DFT results

- N2H4* → NH2NH* + H* on EtCp-precovered Ru(0001) (1.3 EtCp/nm²), 1.59 nm² of surface per periodic cell: harmonic transition-state theory on RPBE//rev-vdW-DF2 (remark: any barrier to entering the layer is left out) common logarithm of the reaction probability per surface collision from the gas phase at 300 °C, layer blocking not included -7.3
- the reaction Rh(CH2CHCH2)3* → Rh(CH2CHCH2)2* + CH2CHCH2* on Rh(111) precovered with 5.1 H per nm², 1.57 nm² cell: harmonic transition-state theory on r2SCAN+rVV10//rev-vdW-DF2 (remark: the same calculation in rev-vdW-DF2 missed its lab check on clean surfaces' barriers; any barrier to entering the layer is left out; only an estimate, as no saddle converged; the slab's lower magnetic state isn't used; may be too fast, as any rise to the separated fragments isn't counted) common logarithm of the reaction probability per surface collision from the gas phase at 300 °C, layer blocking not included 0.0
- reaction Mo(C6H6)2* → Mo(cyclo[CCHCHCHCHCH])(C6H6)* + H* on Mo(110) precovered with 4.6 NH per nm², 1.75 nm² of surface per periodic cell: harmonic transition-state theory on rev-vdW-DF2 (remark: this method missed its lab check on clean surfaces' barriers; any barrier to entering the layer is left out; may be too fast, as any rise to the separated fragments isn't counted) common logarithm of the reaction probability per surface collision from the gas phase at 300 °C, layer blocking not included 0.0